Simulation summary

bare Mo(110), reaction [C2H5O]* + Hf(NMe2)4 → NMe2* + [C2H5O]Hf(NMe2)3 (Hf(NMe2)4 = tetrakis(dimethylamido)hafnium) at a full inhibitor layer of ethanol (bound by EtOH → C2H5O* + ½ H2; 5.9 per nm²), 1.54 nm² cell, gas at 10 Pa | transition-state theory on optB88-vdW//r2SCAN+rVV10 (remark: not checked against measurements; an unconfirmed saddle; with estimated vibrations) | log10 of the rate constant from the adsorbed state in s⁻¹ at 250 °C: -14.3
gaseous Ni(N2), name: (dinitrogen)nickel | binary-encounter-Bethe (BEB) theory on Hartree-Fock orbitals with an ωB97M-V threshold (remark: not checked against measurements; its ionization threshold is unsure; Hartree-Fock's electronic state may differ from DFT's) | electron-impact TICS at 50 eV: 5.21 Å² | electron-impact TICS at 70 eV: 5.78 Å² | electron-impact TICS at 100 eV: 5.96 Å² | electron-impact TICS at 200 eV: 5.36 Å² | electron-impact TICS at 500 eV: 3.61 Å² | electron-impact TICS at 1000 eV: 2.34 Å²
monoclinic HfO2 in P21/c, W on Hf's site next to a vacancy of Hf, charge -2, atom: W with 7 O at 1.77 to 2.29 Å, part of the defect | PBEsol ΔSCF on r2SCAN geometries (remark: such values missed their lab check, which had only other elements) | W 4f XPS chemical shift vs. W on the Hf site (q = +2): -1.08 eV
Ge, niobium on a lattice site (Nb_Ge), chemical potentials referenced to the elemental phases | r2SCAN with HSE06 band edges (remark: an unsure finite-size correction; not checked against measurements) | formation energy ΔEf with the Fermi level at the center of the bandgap: 3.08 eV | lowest-formation-energy charge state at midgap: 0.00 e